Na3BaSr2P3 (Amm2, #38)
functional: PBE
heat of formation: -0.80 eV/atom

InAl2N3(11-20) surface (P3m1, #156), 8.1 Å thick layer
functional: PET-MAD-S 1.6 (machine-learned potential)
surface energy per unit area: 1.74 J/m²